Compound  Symmetry  System  Theory  D(E) averaged from about 0.2 eV below to about 0.2 eV above EF [states/eV per atom]
CuGaAsCl  -  2D sheet  r2SCAN  0.478
Ru-Ni compound Ru2Ni  #129  -  vdW-DF  1.293
Ru2Pd2GeSi3  #6  -  PBEsol  0.287
Pd2GeSi  #26  +2.25% shear strain between [001] and [010]  r2SCAN  0.240